Calculated properties

| crystal | symmetry | functional | result |
|---|---|---|---|
| CuBeCr4S8 | F-43m | r²SCAN | mean Bader basin volume (Cu) 13.2 Å³; mean Bader basin volume (Be) 2.3 Å³; mean Bader basin volume (Cr) 9.4 Å³; mean Bader basin volume (S) 22.6 Å³ |
| RuV3Zr2 | R-3m, #166 | r²SCAN | mean Bader basin volume (Zr) 15.3 Å³; mean Bader basin volume (V) 14.8 Å³; mean Bader basin volume (Ru) 23.8 Å³ |
| copper silver selenide (AgCuSe) | Cmcm, #63 | r²SCAN | mean Bader basin volume (Ag) 21.6 Å³; mean Bader basin volume (Cu) 14.5 Å³; mean Bader basin volume (Se) 24.0 Å³ |
| SnK2Sb2Se6 | P-3, #147 | r²SCAN+rVV10 | mean Bader basin volume (K) 22.1 Å³; mean Bader basin volume (Sn) 16.9 Å³; mean Bader basin volume (Sb) 25.6 Å³; mean Bader basin volume (Se) 36.6 Å³ |
| rock-salt thulium nitride | - | r²SCAN | mean Bader basin volume (Tm) 12.6 Å³; mean Bader basin volume (N) 14.7 Å³ |
| Pt2Ni3Ti3 | Pmmm, #47 | r²SCAN | mean Bader basin volume (Ti) 9.6 Å³; mean Bader basin volume (Ni) 12.9 Å³; mean Bader basin volume (Pt) 20.4 Å³ |
| CuSrSi2 | Pnma, #62 | r²SCAN | mean Bader basin volume (Sr) 18.3 Å³; mean Bader basin volume (Cu) 16.4 Å³; mean Bader basin volume (Si) 21.8 Å³ |
| LaPb2RbCl8 | Pmmm, #47 | r²SCAN+rVV10 | mean Bader basin volume (Rb) 24.8 Å³; mean Bader basin volume (Pb) 24.1 Å³; mean Bader basin volume (La) 20.7 Å³; mean Bader basin volume (Cl) 30.5 Å³ |